First-principles data

Q: What does HSE06 on r2SCAN geometries give for a Ga atom (bonded to 4 O at 1.82 to 1.95 Å) in a-InGaZnO4 (low density, 5.24 g/cc) (melt-quench model no. 3, without defects) (remark: such values missed their lab check; a learned potential made the glass; the sign means little, as η is near 1)?
A: The ⁷¹Ga quadrupolar coupling constant C_Q is -19.2 MHz.